Formula  Space group  Method  Result
BaYOsO₆  #149  r²SCAN shifted to the HSE06 gap  ordinary refractive index at 589 nm 1.39; refractive index n in the crystallographic c direction at λ = 589 nm 1.78
AgCO₂  #14  r²SCAN shifted to the HSE06 gap  n (λ = 589 nm, E at 18° to a) 1.81; RI at 589 nm (along b) 1.99; n (λ = 589 nm, E at 32° to c) 2.11
CrHP₂O₇·7H₂O  #2  r²SCAN+U+rVV10 shifted to the HSE06 gap  refractive index for 589 nm light polarised at an angle of 55° to the b-axis 1.54; n (λ = 589 nm, E at 41° to c) 1.55; n (λ = 589 nm, E at 20° to a) 1.57
CeCuSbH  P3m1  r²SCAN shifted to the HSE06 gap  ordinary refractive index at 589 nm 4.95; refractive index n in the crystallographic c direction at λ = 589 nm 4.61
Ba₂InWO₆  #139  r²SCAN+U shifted to the HSE06 gap  ordinary refractive index at 589 nm 2.21; refractive index n in the crystallographic c direction at λ = 589 nm 2.24
Sr4PtZr3O12  P-1  r²SCAN shifted to the HSE06 gap  refractive index for 589 nm light polarised at an angle of 30° to the b-axis 2.11; n (λ = 589 nm, E at 22° to a) 2.12; n (λ = 589 nm, E at 37° to c) 2.12
NaAlMo₂O₈  #164  r²SCAN shifted to the HSE06 gap  ordinary refractive index at 589 nm 1.95; refractive index n in the crystallographic c direction at λ = 589 nm 1.99
Zn₃CrN₄  #31  r²SCAN shifted to the HSE06 gap  refractive index n_a at 589 nm 3.25; RI at 589 nm (along b) 3.27; refractive index n in the crystallographic c direction at λ = 589 nm 3.39
Rb₄PdO₂  #166  r²SCAN+rVV10 shifted to the HSE06 gap  ordinary refractive index at 589 nm 2.15; refractive index n in the crystallographic c direction at λ = 589 nm 2.13
Ti₃O₅F  #2  r²SCAN+U shifted to the HSE06 gap  n (λ = 589 nm, E at 58° to c) 2.28; n (λ = 589 nm, E at 33° to c) 2.41; refractive index for 589 nm light polarised at an angle of 30° to the b-axis 2.85
YICl2  C2/m  r²SCAN+rVV10 shifted to the HSE06 gap  n (λ = 589 nm, E at 38° to c) 1.84; n (λ = 589 nm, E at 50° to a) 1.94; RI at 589 nm (along b) 1.95
TlOH  #4  r²SCAN+rVV10 shifted to the HSE06 gap  refractive index (589 nm, nearly ⊥ ab plane) 2.46; n (λ = 589 nm, E at 3° to a) 2.62; RI at 589 nm (along b) 2.69
Ag2CuNiF6  P21/c  r²SCAN+U shifted to the HSE06 gap  n (λ = 589 nm, E at 22° to c) 1.66; RI at 589 nm (along b) 1.71; n (λ = 589 nm, E at 11° to a) 1.72
RbCrP₂O₇  #14  r²SCAN+U shifted to the HSE06 gap  n (λ = 589 nm, E at 35° to c) 1.66; n (λ = 589 nm, E at 51° to a) 1.67; RI at 589 nm (along b) 1.68
OsTc₂O₈  #164  r²SCAN+rVV10 shifted to the HSE06 gap  ordinary refractive index at 589 nm 1.70; refractive index n in the crystallographic c direction at λ = 589 nm 3.51
Rb₂PbUS₄  #10  r²SCAN+rVV10 shifted to the HSE06 gap  refractive index (589 nm, nearly ⊥ ab plane) 2.18; n (λ = 589 nm, E at 5° to a) 2.40; RI at 589 nm (along b) 2.43